First-principles data

compound, space group, system, functional, remark, result
3R-molybdenum sulfide selenide, -, n-type conduction, HSE06 with spin–orbit coupling, -, thermoelectric power at 900 K and a carrier density of 1e+18 cm⁻³ -768 μV K⁻¹; thermoelectric power at 900 K and a carrier density of 1e+19 cm⁻³ -574 μV K⁻¹; thermoelectric power at 900 K and a carrier density of 1e+20 cm⁻³ -376 μV K⁻¹; thermoelectric power at 900 K and a carrier density of 1e+21 cm⁻³ -187 μV K⁻¹
Ru4Al3B2, P4/mmm, holes, HSE06 with spin–orbit coupling, -, thermoelectric power at 900 K and a carrier density of 1e+18 cm⁻³ 2 μV K⁻¹; thermoelectric power at 900 K and a carrier density of 1e+19 cm⁻³ 2 μV K⁻¹; thermoelectric power at 900 K and a carrier density of 1e+20 cm⁻³ 2 μV K⁻¹; thermoelectric power at 900 K and a carrier density of 1e+21 cm⁻³ 3 μV K⁻¹
SnGeO3, R-3, electrons, r2SCAN with spin–orbit coupling, -, thermoelectric power at 900 K and a carrier density of 1e+18 cm⁻³ -734 μV K⁻¹; thermoelectric power at 900 K and a carrier density of 1e+19 cm⁻³ -536 μV K⁻¹; thermoelectric power at 900 K and a carrier density of 1e+20 cm⁻³ -338 μV K⁻¹; thermoelectric power at 900 K and a carrier density of 1e+21 cm⁻³ -142 μV K⁻¹
LaYCu2O2S2, P4mm, electrons, r2SCAN with spin–orbit coupling, -, thermoelectric power at 900 K and a carrier density of 1e+18 cm⁻³ -611 μV K⁻¹; thermoelectric power at 900 K and a carrier density of 1e+19 cm⁻³ -416 μV K⁻¹; thermoelectric power at 900 K and a carrier density of 1e+20 cm⁻³ -237 μV K⁻¹; thermoelectric power at 900 K and a carrier density of 1e+21 cm⁻³ -101 μV K⁻¹
LiAlSiO4·H2O, No. 33, hole carriers, HSE06 with spin–orbit coupling, "The holes are so heavy that they may hop rather than move in bands, which the calculation assumes", thermoelectric power at 900 K and a carrier density of 1e+18 cm⁻³ 850 μV K⁻¹; thermoelectric power at 900 K and a carrier density of 1e+19 cm⁻³ 652 μV K⁻¹; thermoelectric power at 900 K and a carrier density of 1e+20 cm⁻³ 454 μV K⁻¹; thermoelectric power at 900 K and a carrier density of 1e+21 cm⁻³ 256 μV K⁻¹
HfZrO4, P-1, electrons, r2SCAN with spin–orbit coupling, -, thermoelectric power at 900 K and a carrier density of 1e+18 cm⁻³ -746 μV K⁻¹; thermoelectric power at 900 K and a carrier density of 1e+19 cm⁻³ -547 μV K⁻¹; thermoelectric power at 900 K and a carrier density of 1e+20 cm⁻³ -351 μV K⁻¹; thermoelectric power at 900 K and a carrier density of 1e+21 cm⁻³ -167 μV K⁻¹
C1 Ca1 Cs1 F1 O3, No. 189, n-type conduction, r2SCAN with spin–orbit coupling, -, thermoelectric power at 900 K and a carrier density of 1e+18 cm⁻³ -564 μV K⁻¹; thermoelectric power at 900 K and a carrier density of 1e+19 cm⁻³ -367 μV K⁻¹; thermoelectric power at 900 K and a carrier density of 1e+20 cm⁻³ -180 μV K⁻¹; thermoelectric power at 900 K and a carrier density of 1e+21 cm⁻³ -54 μV K⁻¹
Na2Zn2O3, P21/c, holes, r2SCAN with spin–orbit coupling, -, thermoelectric power at 900 K and a carrier density of 1e+18 cm⁻³ 735 μV K⁻¹; thermoelectric power at 900 K and a carrier density of 1e+19 cm⁻³ 538 μV K⁻¹; thermoelectric power at 900 K and a carrier density of 1e+20 cm⁻³ 344 μV K⁻¹; thermoelectric power at 900 K and a carrier density of 1e+21 cm⁻³ 172 μV K⁻¹
Ge1 In1 S3, No. 12, hole carriers, HSE06 with spin–orbit coupling, -, thermoelectric power at 900 K and a carrier density of 1e+18 cm⁻³ 706 μV K⁻¹; thermoelectric power at 900 K and a carrier density of 1e+19 cm⁻³ 512 μV K⁻¹; thermoelectric power at 900 K and a carrier density of 1e+20 cm⁻³ 314 μV K⁻¹; thermoelectric power at 900 K and a carrier density of 1e+21 cm⁻³ 116 μV K⁻¹
NbO(AsO4), P4/n, electrons, r2SCAN with spin–orbit coupling, -, thermoelectric power at 900 K and a carrier density of 1e+18 cm⁻³ -664 μV K⁻¹; thermoelectric power at 900 K and a carrier density of 1e+19 cm⁻³ -466 μV K⁻¹; thermoelectric power at 900 K and a carrier density of 1e+20 cm⁻³ -271 μV K⁻¹; thermoelectric power at 900 K and a carrier density of 1e+21 cm⁻³ -94 μV K⁻¹
Cd1 Ge2 Tm2, No. 127, hole carriers, HSE06, -, thermoelectric power at 900 K and a carrier density of 1e+18 cm⁻³ 6 μV K⁻¹; thermoelectric power at 900 K and a carrier density of 1e+19 cm⁻³ 6 μV K⁻¹; thermoelectric power at 900 K and a carrier density of 1e+20 cm⁻³ 6 μV K⁻¹; thermoelectric power at 900 K and a carrier density of 1e+21 cm⁻³ 7 μV K⁻¹
cubic potassium zinc fluoride, -, hole carriers, HSE06 with spin–orbit coupling, -, thermoelectric power at 900 K and a carrier density of 1e+18 cm⁻³ 805 μV K⁻¹; thermoelectric power at 900 K and a carrier density of 1e+19 cm⁻³ 607 μV K⁻¹; thermoelectric power at 900 K and a carrier density of 1e+20 cm⁻³ 408 μV K⁻¹; thermoelectric power at 900 K and a carrier density of 1e+21 cm⁻³ 210 μV K⁻¹
Cd2 O1 S1, No. 122, n-type conduction, HSE06 with spin–orbit coupling, -, thermoelectric power at 900 K and a carrier density of 1e+18 cm⁻³ -404 μV K⁻¹; thermoelectric power at 900 K and a carrier density of 1e+19 cm⁻³ -215 μV K⁻¹; thermoelectric power at 900 K and a carrier density of 1e+20 cm⁻³ -77 μV K⁻¹
Bi2MgSnO6, R3, electrons, HSE06 with spin–orbit coupling, -, thermoelectric power at 900 K and a carrier density of 1e+18 cm⁻³ -709 μV K⁻¹; thermoelectric power at 900 K and a carrier density of 1e+19 cm⁻³ -511 μV K⁻¹; thermoelectric power at 900 K and a carrier density of 1e+20 cm⁻³ -314 μV K⁻¹; thermoelectric power at 900 K and a carrier density of 1e+21 cm⁻³ -131 μV K⁻¹
Ca4OCl6, P63mc, electrons, r2SCAN with spin–orbit coupling, -, thermoelectric power at 900 K and a carrier density of 1e+18 cm⁻³ -802 μV K⁻¹; thermoelectric power at 900 K and a carrier density of 1e+19 cm⁻³ -603 μV K⁻¹; thermoelectric power at 900 K and a carrier density of 1e+20 cm⁻³ -405 μV K⁻¹; thermoelectric power at 900 K and a carrier density of 1e+21 cm⁻³ -208 μV K⁻¹
As2 Ni1 Zr2, No. 194, hole carriers, HSE06 with spin–orbit coupling, -, thermoelectric power at 900 K and a carrier density of 1e+18 cm⁻³ -32 μV K⁻¹; thermoelectric power at 900 K and a carrier density of 1e+19 cm⁻³ -32 μV K⁻¹; thermoelectric power at 900 K and a carrier density of 1e+20 cm⁻³ -30 μV K⁻¹; thermoelectric power at 900 K and a carrier density of 1e+21 cm⁻³ -4 μV K⁻¹